DFT results

PBEsol on HSE06 geometries predicts that Sr incorporated on the Hf sublattice (Sr_Hf) in polar orthorhombic hafnia (space group Pca21, #29) (defect charge -1, electron spin 1/2, point symmetry ~C1) (remark: this charge is never the stable one; the electron may be partly the host's own) has a combined contribution of all hafnium atoms to the net spin magnetisation of -0.01 electrons, a combined contribution of all oxygen atoms to the net spin magnetisation of 0.99 electrons and a combined contribution of all strontium atoms to the net spin magnetisation of 0.02 electrons. HSE06 predicts that La on Hf's site next to La on Hf's site in HfSiO4 (space group I41/amd) (charge 0, spin 1, about C1 symmetry) (remark: the defect's images may have set the spin's place) has a combined contribution of all hafnium atoms to the net spin magnetisation of -0.03 electrons, a combined contribution of all lanthanum atoms to the net spin magnetisation of 0.03 electrons, a combined contribution of all oxygen atoms to the net spin magnetisation of 2.04 electrons and a combined contribution of all silicon atoms to the net spin magnetisation of -0.04 electrons. PBEsol on HSE06 geometries gives a defect pair of La incorporated on the Hf sublattice and a vacant O site (La_Hf–Va_O) in ordered Hf0.5Zr0.5O2 (space group Pc, #7) (polar orthorhombic phase, alternating Hf/Zr (001) layers, charge state -2, S = 1/2, O site coordinated by 2 Hf and 1 Zr (average distance 2.11 Å), approximately C1 symmetry) a combined contribution of all hafnium atoms to the net spin magnetisation of 0.15 electrons, a combined contribution of all lanthanum atoms to the net spin magnetisation of 0.11 electrons, a combined contribution of all oxygen atoms to the net spin magnetisation of 0.35 electrons and a combined contribution of all zirconium atoms to the net spin magnetisation of 0.38 electrons. PBEsol on HSE06 geometries predicts that a defect pair of Hf incorporated on the Si sublattice and S incorporated on the O sublattice (Hf_Si–S_O) in α-quartz silica (space group P3221, #154) (defect charge -1, electron spin 1/2, point symmetry ~C1) (remark: this charge is never the stable one) has a combined contribution of all hafnium atoms to the net spin magnetisation of 0.37 electrons, a combined contribution of all oxygen atoms to the net spin magnetisation of 0.29 electrons, a combined contribution of all sulfur atoms to the net spin magnetisation of 0.12 electrons and a combined contribution of all silicon atoms to the net spin magnetisation of 0.22 electrons. PBEsol on HSE06 geometries predicts that a defect pair of Hf incorporated on the In sublattice and interstitial O (Hf_In–O_i) in c-indium(III) oxide (S = 1/2 center of charge 0 and roughly C1 symmetry, on the In site coordinated by 6 O at 2.19 Å on average) (remark: this charge is never the stable one) has a combined contribution of all hafnium atoms to the net spin magnetisation of -0.01 electrons, a combined contribution of all indium atoms to the net spin magnetisation of 0.00 electrons and a combined contribution of all oxygen atoms to the net spin magnetisation of 1.01 electrons.